Computed values

Q: What does r²SCAN+U give for Ac2NpO6 (space group Pnnm, orthorhombic)?
A: The mean Bader charge on actinium atoms is 2.33 e, the mean Bader charge on neptunium atoms is 2.79 e and the mean Bader charge on oxygen atoms is -1.24 e.

Task: estimate the r2SCAN result for LaNb3O9 (space group C2/m, monoclinic).
Answer: mean Bader charge on lanthanum atoms 2.20 e, mean Bader charge on niobium atoms 2.92 e and mean Bader charge on oxygen atoms -1.22 e

Q: What does r2SCAN give for Ca2NiRuSi2 (space group P-4m2)?
A: The mean Bader charge on calcium atoms is 1.31 e, the mean Bader charge on nickel atoms is -0.44 e, the mean Bader charge on ruthenium atoms is -1.18 e and the mean Bader charge on silicon atoms is -0.50 e.

Q: What does r²SCAN+U give for Li2MnNpCl8 (space group P2/m, monoclinic)?
A: The mean Bader charge on lithium atoms is 0.92 e, the mean Bader charge on manganese atoms is 1.47 e, the mean Bader charge on neptunium atoms is 2.37 e and the mean Bader charge on chlorine atoms is -0.71 e.

Q: What does r2SCAN give for VZn5 (space group Cmmm, orthorhombic)?
A: The mean Bader charge on vanadium atoms is 0.83 e and the mean Bader charge on zinc atoms is -0.17 e.

Task: estimate the r2SCAN result for Cu3Pd13S7 (space group R3m, rhombohedral).
Answer: mean Bader charge on copper atoms 0.48 e, mean Bader charge on palladium atoms 0.14 e and mean Bader charge on sulfur atoms -0.47 e

Q: What does r2SCAN give for Pd6Ag2Ge (space group P-62m, hexagonal)?
A: The mean Bader charge on palladium atoms is -0.14 e, the mean Bader charge on silver atoms is 0.11 e and the mean Bader charge on germanium atoms is 0.62 e.

Task: estimate the r²SCAN+rVV10 result for C14H13Cl2NO4 (space group P-1).
Answer: mean Bader charge on carbon atoms 0.30 e, mean Bader charge on hydrogen atoms 0.16 e, mean Bader charge on oxygen atoms -1.17 e, mean Bader charge on nitrogen atoms -1.02 e and mean Bader charge on chlorine atoms -0.24 e

Task: estimate the r²SCAN+rVV10 result for Na7In3Se8 (space group P-1, triclinic).
Answer: mean Bader charge on sodium atoms 0.85 e, mean Bader charge on indium atoms 1.11 e and mean Bader charge on selenium atoms -1.16 e

Task: estimate the r2SCAN result for Rb2PaNpO6 (space group P4/mmm, tetragonal).
Answer: mean Bader charge on rubidium atoms 0.84 e, mean Bader charge on protactinium atoms 2.96 e, mean Bader charge on neptunium atoms 2.67 e and mean Bader charge on oxygen atoms -1.22 e

Q: What does r²SCAN+U give for pyroxene LiGe2VO6?
A: The mean Bader charge on lithium atoms is 0.91 e, the mean Bader charge on germanium atoms is 2.49 e, the mean Bader charge on vanadium atoms is 2.00 e and the mean Bader charge on oxygen atoms is -1.32 e.

Task: estimate the r2SCAN result for rock-salt KF.
Answer: mean Bader charge on potassium atoms 0.87 e and mean Bader charge on fluorine atoms -0.87 e

Q: What does r2SCAN give for Sr8Mn2FeN8 (space group C2/m, monoclinic)?
A: The mean Bader charge on strontium atoms is 1.43 e, the mean Bader charge on manganese atoms is 0.87 e, the mean Bader charge on iron atoms is 0.10 e and the mean Bader charge on nitrogen atoms is -1.66 e.

Task: estimate the r2SCAN result for KGdW2O8 (space group C2/c, monoclinic).
Answer: mean Bader charge on potassium atoms 0.89 e, mean Bader charge on gadolinium atoms 2.26 e, mean Bader charge on tungsten atoms 3.08 e and mean Bader charge on oxygen atoms -1.16 e

Task: estimate the r2SCAN result for Cr2Ni5Rh5 (space group C2/m, monoclinic).
Answer: mean Bader charge on chromium atoms 0.89 e, mean Bader charge on nickel atoms 0.03 e and mean Bader charge on rhodium atoms -0.38 e

Task: estimate the r²SCAN+U result for CrV2O6 (space group P-1, triclinic).
Answer: mean Bader charge on chromium atoms 1.95 e, mean Bader charge on vanadium atoms 2.23 e and mean Bader charge on oxygen atoms -1.07 e

Q: What does r²SCAN+U+rVV10 give for Cs3CoO3 (space group Cmcm)?
A: The mean Bader charge on cesium atoms is 0.82 e, the mean Bader charge on cobalt atoms is 1.30 e and the mean Bader charge on oxygen atoms is -1.25 e.

Task: estimate the r²SCAN+U result for BaMn3O6 (space group C2/m).
Answer: mean Bader charge on barium atoms 1.59 e, mean Bader charge on manganese atoms 1.86 e and mean Bader charge on oxygen atoms -1.19 e

Q: What does r2SCAN give for BaAgAl2 (space group Cmcm)?
A: The mean Bader charge on barium atoms is 1.19 e, the mean Bader charge on silver atoms is -2.08 e and the mean Bader charge on aluminum atoms is 0.44 e.

Q: What does r2SCAN give for VCo4Ge2 (space group R-3m, rhombohedral)?
A: The mean Bader charge on vanadium atoms is 1.06 e, the mean Bader charge on cobalt atoms is -0.20 e and the mean Bader charge on germanium atoms is -0.14 e.

Q: What does r2SCAN give for Ce2CmO6 (space group P-3m1)?
A: The mean Bader charge on cerium atoms is 2.40 e, the mean net atomic charge of curium from Bader analysis is 2.35 e and the mean Bader charge on oxygen atoms is -1.19 e.

Q: What does r2SCAN give for Ni5Zn4In (space group P4/mmm, tetragonal)?
A: The mean Bader charge on nickel atoms is -0.25 e, the mean Bader charge on zinc atoms is 0.23 e and the mean Bader charge on indium atoms is 0.35 e.

Q: What does r2SCAN give for Ni2ZnP2 (space group C2/m)?
A: The mean Bader charge on nickel atoms is 0.04 e, the mean Bader charge on zinc atoms is 0.60 e and the mean Bader charge on phosphorus atoms is -0.34 e.

Q: What does r2SCAN give for V5Rh4Ir (space group P4/mmm, tetragonal)?
A: The mean Bader charge on vanadium atoms is 1.08 e, the mean Bader charge on rhodium atoms is -1.05 e and the mean Bader charge on iridium atoms is -1.20 e.